Calculated properties

Q: What does r2SCAN give for the (010) AlLa2Si surface (space group Amm2) (6.7 Å thick layer)?
A: The density of electronic states g(E) within roughly 0.2 eV on either side of the Fermi level is 1.221 states/eV per atom.

Q: What does HSE12s give for Nb9Ta (space group P4/mmm)?
A: The density of electronic states g(E) within roughly 0.2 eV on either side of the Fermi level is 1.320 states/eV per atom.

Q: What does optPBE-vdW give for the (010) Pd2SiYb surface (space group Pnma) (6.9 Å thick layer)?
A: The density of electronic states g(E) within roughly 0.2 eV on either side of the Fermi level is 0.702 states/eV per atom.

Task: estimate the r2SCAN result for the (0001) OSc6Sn2 surface (space group P-3m1) (10.2 Å thick layer).
Answer: density of electronic states g(E) within roughly 0.2 eV on either side of the Fermi level 1.202 states/eV per atom